Computed values

hexagonal TaN (tantalum nitride) (P-62m, #189), (10-10) surface, 7.4 Å film / PBE (remark: doubtful: it includes the strain energy of another functional's geometry) / surface formation energy: 2.77 J/m2
cubic Laves phase HfMo2, point defect V_{Mo} (q = 0), 24-atom cell / PBEsol / density of states within about 0.4 eV of the Fermi energy: 0.779 states/eV per atom
monoclinic LiBi8InTe14 (P2/m, #10) / PBE+D3(BJ) / avg. distance from Bi to its 6 NNs: 3.154 Å
tetragonal Cu4Zn(110) surface (I4/m, #87), 4.1 Å film / rSCAN (remark: doubtful: it includes the strain energy of another functional's geometry) / surface formation energy: 1.80 J/m2
monoclinic PtPdTe4(001) surface (P21/c, #14), 10.0 Å film / PBEsol / surface formation energy: 0.43 J/m2
tetragonal RuIr(110) surface (P4/mmm, #123), 9.5 Å film / PBEsol / surface formation energy: 3.54 J/m2
Al6P3As2Sb (C2) / PBEsol / electron band mass: 0.28 m₀
rhombohedral Sb3AsSe3 (R3m, #160), point defect S_{As}, 1 in 4 / LDA (remark: doubtful) / substitution energy E_sub: 0.73 eV
Al6C3SeS2, (10-10) film, about 10 Å thick ({11-20} on the underlying hexagonal axes) / SCAN / electron affinity (EA): 3.07 eV
MgSn3O4 (Amm2), sheet, 2 layers / RPBE+D3 (remark: doubtful) / ionization potential: 4.85 eV
Ge2Si5C5 (Cm) / LDA / density of states within about 0.4 eV of the Fermi energy: 0.134 states/eV per atom
alpha-spodumene (LiAlSi2O6) / PBEsol / avg. distance from Li to its 6 NNs: 2.202 Å